Crystal	Space group	Case	Method	Result	experiment
BaSrZrO4	C2/m	-	r2SCAN meta-GGA	D<sub>calc</sub> 5.55 g/cm^3; energy above the lowest-energy combination of other phases 37 meV/atom; cohesive energy per atom 6.37 eV per atom	-
orthorhombic Co<sub>2</sub>MnSiO<sub>6</sub>	#33	-	r2SCAN+U	D<sub>calc</sub> 4.95 g/cm^3; energy above the lowest-energy combination of other phases 58 meV/atom	-
Pd5Si2F2	P21	-	r2SCAN meta-GGA	D<sub>calc</sub> 7.29 g/cm^3; energy above the lowest-energy combination of other phases 345 meV/atom; cohesive energy per atom 4.51 eV per atom; total DOS at the Fermi energy 0.30 per eV per atom	-
orthorhombic TiMnSi	#62	spin-restricted	r2SCAN meta-GGA	D<sub>calc</sub> 5.50 g/cm^3; cohesive energy per atom 4.65 eV per atom; total DOS at the Fermi energy 0.925 per eV per atom	-
cubic ScZnIn	#216	-	r2SCAN meta-GGA	D<sub>calc</sub> 5.86 g/cm^3; energy above the lowest-energy combination of other phases 63 meV/atom; cohesive energy per atom 3.05 eV per atom; total DOS at the Fermi energy 0.21 per eV per atom	-
FeSi-type RuSi	#198	-	r2SCAN meta-GGA	D<sub>calc</sub> 8.24 g/cm^3; energy above the lowest-energy combination of other phases -77 meV/atom; cohesive energy per atom 6.14 eV per atom	density 8.25 g/cm³ (FeSi type)
orthorhombic VNiB	#62	-	r2SCAN meta-GGA	D<sub>calc</sub> 7.09 g/cm^3; energy above the lowest-energy combination of other phases 37 meV/atom; cohesive energy per atom 5.75 eV per atom; total DOS at the Fermi energy 0.19 per eV per atom	-
orthorhombic Ti<sub>3</sub>Nb<sub>2</sub>Fe<sub>3</sub>Ru<sub>2</sub>Sb<sub>5</sub>	#44	-	DFT (PBEsol)	D<sub>calc</sub> 8.15 g/cm^3; energy above the lowest-energy combination of other phases 88 meV/atom; total DOS at the Fermi energy 1.05 per eV per atom	-